According to r²SCAN+rVV10, a 2-atom Cu cluster on Ru(0001), with a full layer of H in fcc hollows (unreacted on the surface) (remark: this method missed its lab check; rests on an intact structure that is metastable against reacting with the surface) has an energy of the heaped or upright form less the flat-lying form of 1.56 eV.

At the r²SCAN+rVV10 level, a 5-atom Cu cluster on bare GaN(10-10) (unreacted with the surface) (remark: this method missed its lab check) shows an energy of the heaped or upright form less the flat-lying form of 0.32 eV.

At the rev-vdW-DF2 level, the Mo4 cluster on a (101)-oriented α-cristobalite SiO$_2$ substrate with a surface density of 4.9 Si-H/nm² (unreacted on the surface) (remark: the same calculation in r2SCAN+rVV10 missed its lab check; rests on an intact structure that is metastable against reacting with the surface; the flat form may be barely stable, or a saddle; the heaped form may be barely stable, or a saddle; the flat form isn't level) shows an energy of the heaped or upright form less the flat-lying form of -1.31 eV.

At the HSE06+D3(BJ)//r²SCAN+rVV10 level, a 4-atom Ni cluster on bare monoclinic HfO2(-111) (unreacted with the surface) (remark: the same calculation in r2SCAN+rVV10 missed its lab check) shows an energy of the heaped or upright form less the flat-lying form of 0.41 eV.

According to RPBE, 2-atom W cluster on the TiN(111) surface terminated with a monolayer of O substituting for the next N layer (unreacted on the surface) (remark: the same calculation in r2SCAN+rVV10 missed its lab check; rests on an intact structure that is metastable against reacting with the surface; an idealized termination) has an energy of the heaped or upright form less the flat-lying form of 0.45 eV.

At the GGA-PBEsol level, the Co_2 cluster on a 1T-PtSe$_2$ monolayer (unreacted on the surface) (remark: the same calculation in r2SCAN+rVV10 missed its lab check; rests on an intact structure that is metastable against reacting with the surface) shows an energy of the heaped or upright form less the flat-lying form of 0.76 eV.

At the r²SCAN+rVV10 level, monolayer MoS$_2$ with an adsorbed Cu_4 cluster (unreacted on the surface) (remark: this method missed its lab check) shows an energy of the heaped or upright form less the flat-lying form of 0.15 eV.

According to rev-vdW-DF2, a 5-atom Mg cluster on monolayer WSe2 (unreacted with the surface) (remark: the same calculation in r2SCAN+rVV10 missed its lab check) has an energy of the heaped or upright form less the flat-lying form of 0.27 eV.